Crystal, Case, Theory, Remark, "Activation energy of diffusion, formation plus migration (along [010], stoichiometric crystal at 300 °C) [eV]"
W adatom on the Si-terminated (101) surface of C11b WSi2, "unreconstructed surface, lowest-energy termination", RPBE, the same calculation in r2SCAN missed its lab check on pure metals' adatoms; uses lower magnetic states in which it wasn't relaxed; this ideal face wouldn't be stable in equilibrium; may not be converged with the cell's size, 2.99